DFT results

[r2SCAN] Cs3(B12H12)Br (space group R-3m): field gradient Vzz (Cs) = -5.49 ×10²¹ V/m², field gradient's asymmetry (Cs) = 0.16, quadrupole coupling size (Cs) = 0.455 MHz, highest NQR line (Cs) = 0.097 MHz, field gradient Vzz (Br) = -0.77 ×10²¹ V/m², field gradient's asymmetry (Br) = 0.00
[r2SCAN] V5Ir4Pd (space group P4/mmm): field gradient Vzz (Pd) = 2.17 ×10²¹ V/m², field gradient's asymmetry (Pd) = 0.00, quadrupole coupling size (Pd) = 34.6 MHz, highest NQR line (Pd) = 10.4 MHz
[r2SCAN] LaBi2O4At (space group P4/mmm): field gradient Vzz (At) = 20.5 ×10²¹ V/m², field gradient's asymmetry (At) = 0.00
[r2SCAN] Cu2Au4Zn5 (space group P2/m): field gradient Vzz (Cu) = 1.52 ×10²¹ V/m², field gradient's asymmetry (Cu) = 0.70, quadrupole coupling size (Cu) = 8.09 MHz, highest NQR line (Cu) = 4.36 MHz
[r2SCAN+rVV10] K3Ca2USe6 (space group C2/m): field gradient Vzz (Ca) = 0.67 ×10²¹ V/m², field gradient's asymmetry (Ca) = 0.11, quadrupole coupling size (Ca) = 0.659 MHz, highest NQR line (Ca) = 0.141 MHz
[r2SCAN+rVV10] NaReBr6 (space group C2/m): field gradient Vzz (Na) = 1.04 ×10²¹ V/m², field gradient's asymmetry (Na) = 0.45, quadrupole coupling size (Na) = 2.61 MHz, highest NQR line (Na) = 1.35 MHz, field gradient Vzz (Re) = 7.92 ×10²¹ V/m², field gradient's asymmetry (Re) = 0.45
[r2SCAN] CaAg2Al (space group R-3m): field gradient Vzz (Ca) = -1.68 ×10²¹ V/m², field gradient's asymmetry (Ca) = 0.00, quadrupole coupling size (Ca) = 1.66 MHz, highest NQR line (Ca) = 0.355 MHz, field gradient Vzz (Ag) = 11.6 ×10²¹ V/m², field gradient's asymmetry (Ag) = 0.00
[r2SCAN] Ta14AuS2 (space group R-3): field gradient Vzz (S) = -2.97 ×10²¹ V/m², field gradient's asymmetry (S) = 0.00, quadrupole coupling size (S) = 4.99 MHz, highest NQR line (S) = 2.49 MHz
[r2SCAN+U+rVV10] Cu2CoBr6 (space group Ibam): field gradient Vzz (Cu) = -11.5 ×10²¹ V/m², field gradient's asymmetry (Cu) = 0.49, quadrupole coupling size (Cu) = 61.2 MHz, highest NQR line (Cu) = 31.8 MHz, field gradient Vzz (Co) = 4.02 ×10²¹ V/m², field gradient's asymmetry (Co) = 0.11
[r2SCAN+U] Li4Cr2Si3O10 (space group C2/c): field gradient Vzz (Cr) = 5.06 ×10²¹ V/m², field gradient's asymmetry (Cr) = 0.58, quadrupole coupling size (Cr) = 18.4 MHz, highest NQR line (Cr) = 9.67 MHz
[r2SCAN] ZrAuZn4 (space group P6/mmm): field gradient Vzz (Zr) = -7.53 ×10²¹ V/m², field gradient's asymmetry (Zr) = 0.00, quadrupole coupling size (Zr) = 32.1 MHz, highest NQR line (Zr) = 9.62 MHz, field gradient Vzz (Zn) = 5.19 ×10²¹ V/m², field gradient's asymmetry (Zn) = 0.00
[r2SCAN] Ti2MoS4 (space group C2/m): field gradient Vzz (Ti) = -2.42 ×10²¹ V/m², field gradient's asymmetry (Ti) = 0.01, quadrupole coupling size (Ti) = 14.5 MHz, highest NQR line (Ti) = 3.10 MHz, field gradient Vzz (Mo) = 7.37 ×10²¹ V/m², field gradient's asymmetry (Mo) = 0.64
[r2SCAN] CoNiCu (space group P4/nmm): field gradient Vzz (Co) = 1.19 ×10²¹ V/m², field gradient's asymmetry (Co) = 0.00, quadrupole coupling size (Co) = 12.0 MHz, highest NQR line (Co) = 2.58 MHz, field gradient Vzz (Ni) = -0.59 ×10²¹ V/m², field gradient's asymmetry (Ni) = 0.00
[r2SCAN+U] KNp2Cl8 (space group P-1): field gradient Vzz (K) = -0.90 ×10²¹ V/m², field gradient's asymmetry (K) = 0.17, quadrupole coupling size (K) = 1.32 MHz, highest NQR line (K) = 0.661 MHz
[r2SCAN] Zr5Co2Bi2 (space group Cmce): field gradient Vzz (Co) = -2.19 ×10²¹ V/m², field gradient's asymmetry (Co) = 0.10, quadrupole coupling size (Co) = 22.3 MHz, highest NQR line (Co) = 4.77 MHz, field gradient Vzz (Bi) = 21.4 ×10²¹ V/m², field gradient's asymmetry (Bi) = 0.61
[r2SCAN] K3VO3Se (space group P21/m): field gradient Vzz (V) = 6.38 ×10²¹ V/m², field gradient's asymmetry (V) = 0.09, quadrupole coupling size (V) = 8.02 MHz, highest NQR line (V) = 1.72 MHz, field gradient Vzz (Se) = 11.4 ×10²¹ V/m², field gradient's asymmetry (Se) = 0.13
[r2SCAN] CaCuAlSi2 (space group I-4m2): field gradient Vzz (Si) = 2.14 ×10²¹ V/m², field gradient's asymmetry (Si) = 0.07
[r2SCAN] NbRh2Cu (space group P4/mmm): field gradient Vzz (Nb) = -0.66 ×10²¹ V/m², field gradient's asymmetry (Nb) = 0.00, quadrupole coupling size (Nb) = 5.12 MHz, highest NQR line (Nb) = 0.853 MHz, field gradient Vzz (Rh) = -7.26 ×10²¹ V/m², field gradient's asymmetry (Rh) = 0.76
[r2SCAN+rVV10] CsTlHgCl4 (space group P21/m): field gradient Vzz (Cs) = -1.27 ×10²¹ V/m², field gradient's asymmetry (Cs) = 0.73, quadrupole coupling size (Cs) = 0.105 MHz, highest NQR line (Cs) = 0.021 MHz, field gradient Vzz (Tl) = -8.83 ×10²¹ V/m², field gradient's asymmetry (Tl) = 0.29
[r2SCAN+rVV10] PtSnSe4 (space group P2/m): field gradient Vzz (Sn) = -4.90 ×10²¹ V/m², field gradient's asymmetry (Sn) = 0.52
[r2SCAN+rVV10] ordered LaTe0.25S0.75 (space group P63/mmc): field gradient Vzz (Te) = 5.80 ×10²¹ V/m², field gradient's asymmetry (Te) = 0.00
[r2SCAN] BaPt3In2 (space group P6/mmm): field gradient Vzz (Ba) = 3.68 ×10²¹ V/m², field gradient's asymmetry (Ba) = 0.00, quadrupole coupling size (Ba) = 21.0 MHz, highest NQR line (Ba) = 10.5 MHz, field gradient Vzz (In) = -13.2 ×10²¹ V/m², field gradient's asymmetry (In) = 0.00
[r2SCAN] SrGd2F8 (space group C2/m): field gradient Vzz (Sr) = 4.57 ×10²¹ V/m², field gradient's asymmetry (Sr) = 0.30, quadrupole coupling size (Sr) = 33.7 MHz, highest NQR line (Sr) = 5.58 MHz, field gradient Vzz (Gd) = 11.2 ×10²¹ V/m², field gradient's asymmetry (Gd) = 0.12
[r2SCAN] Y12Co6Ni (space group Im-3): field gradient Vzz (Ni) = 0.00 ×10²¹ V/m²